HSE06 hybrid DFT gives Ca on Al's site next to Ge on Al's site in wurtzite AlN (P63mc) (charge -1, spin 1/2, about C1 symmetry, nucleus: N with 3 Al at 1.88 to 1.90 Å and 1 Ge at 2.00 Å, 2.0 Å from the atom with the most spin) (remark: this charge is never the stable one) a ¹⁴N Fermi contact hyperfine constant of 73.4 MHz, a ¹⁴N anisotropic hyperfine constant b (A∥ = a + 2b) of 6.22 MHz, a CQ(¹⁴N) of 1.45 MHz, a quadrupolar asymmetry parameter ηQ of 0.20, an integrated spin magnetization in the atom's Voronoi volume of 0.143 electrons and a PAW-sphere s spin population of the atom of 0.024 electrons. DD-PBE0 on HSE06 geometries gives a Ni atom occupying a B lattice site (NiB) in cubic BN (boron nitride) (F-43m) (charge +1, spin 1, about Cs symmetry, nucleus: N with 4 B at 1.55 to 1.57 Å, 3.97 Å from the atom with the most spin, mean of 2 alike) a ¹⁴N Fermi contact hyperfine constant of 2.22 MHz, a ¹⁴N anisotropic hyperfine constant b (A∥ = a + 2b) of 0.71 MHz, a CQ(¹⁴N) of -0.20 MHz and an integrated spin magnetization in the atom's Voronoi volume of 0.020 electrons. PBEsol on HSE06 geometries gives the Ca-Li pair (CaGa–LiGa) in wurtzite gallium mononitride (charge -2, spin 1/2, about Cs symmetry, nucleus: N with 2 Ga at 1.90 Å, 1 Li at 2.07 Å and 1 Ca at 2.19 Å, with the most spin) a ¹⁴N Fermi contact hyperfine constant of 19.6 MHz, a ¹⁴N anisotropic hyperfine constant b (A∥ = a + 2b) of 28.0 MHz, a CQ(¹⁴N) of 3.07 MHz and an integrated spin magnetization in the atom's Voronoi volume of 0.614 electrons.